Task: estimate the OFR2 result for half-Heusler AsCoTi.
Answer: electron effective mass 2.71 m_e

Task: estimate the PBEsol result for Ga$_3$InS$_2$Se$_4$ (Cm).
Answer: electron effective mass 0.21 m_e

Task: estimate the r2SCAN result for CaPb$_2$S$_2$SeSrTe (Pm).
Answer: electron effective mass 0.28 m_e

Q: What does PBEsol give for BrCl$_3$K$_2$O$_2$Os (Fmm2) (remark: doubtful)?
A: The electron effective mass is 5.13 m_e.

Task: estimate the PBEsol result for Mg2ZnCd3Se4Te2 (P1).
Answer: electron effective mass 0.11 m_e

Task: estimate the HSE06+D3(BJ) result for MoRe$_2$S$_4$SeTe (Cm).
Answer: electron effective mass 0.81 m_e

Q: What does optB88-vdW give for Ge$_2$O$_7$ScY (C2)?
A: The electron effective mass is 0.48 m_e.

Q: What does rev-vdW-DF2 give for triclinic ordered InAl$_{0.5}$Ga$_{0.5}$Se$_{3}$ (#1)?
A: The electron effective mass is 0.14 m_e.

Q: What does TASK give for CdHgTe$_4$Zn$_2$ (P3m1)?
A: The electron effective mass is 0.11 m_e.

Task: estimate the r2SCAN result for GeP$_4$PbZn$_2$ (I$\bar{4}$) (remark: doubtful).
Answer: electron effective mass 0.34 m_e

Q: What does LDA give for Br$_4$Cl$_2$Rb$_2$Zr (C2/m) (remark: doubtful)?
A: The electron effective mass is 1.88 m_e.

Task: estimate the HSE06 result for AlB$_2$Ga$_2$N$_5$ (Cm).
Answer: electron effective mass 0.39 m_e

Q: What does HLE17 give for ordered Hg$_{0.5}$Zn$_{0.5}$Se (P$\bar{4}$m2)?
A: The electron effective mass is 0.08 m_e.

Task: estimate the PBEsol result for F$_6$TiZn (Fm$\bar{3}$m) (remark: doubtful).
Answer: electron effective mass 6.49 m_e

Q: What does TASK give for Al2CO (R-3m)?
A: The electron effective mass is 0.34 m_e.

Q: What does WC give for PRbSn (R3m) (remark: doubtful)?
A: The electron effective mass is 0.11 m_e.

Q: What does TASK give for Rb$_2$S$_4$SnSr (I$\bar{4}$2m)?
A: The electron effective mass is 0.99 m_e.

Task: estimate the GLLB-SC result for Cd3Zn3SeTe5 (P3m1).
Answer: electron effective mass 0.10 m_e

Q: What does rVV10 give for Hf$_2$Se$_8$SnZr (P3m1) (remark: doubtful: the gap is so narrow that the bands may be inverted)?
A: The electron effective mass is 0.50 m_e.

Task: estimate the WC result for Mg3BN3 (P4/mmm) (remark: doubtful: the gap is so narrow that the bands may be inverted).
Answer: electron effective mass 0.25 m_e

Task: estimate the r2SCAN result for Hg$_3$Mg$_2$Te$_8$Zn$_3$ (P3m1).
Answer: electron effective mass 0.07 m_e

Task: estimate the PBEsol result for AlGaN$_5$Sc$_3$ (R3m).
Answer: electron effective mass 0.32 m_e

Task: estimate the r2SCAN result for Ba2MgP2 (Cmc21).
Answer: electron effective mass 0.47 m_e

Q: What does mTASK give for tetragonal Zn$_{4}$CsP$_{2}$As (P4/mmm, no. 123)?
A: The electron effective mass is 0.22 m_e.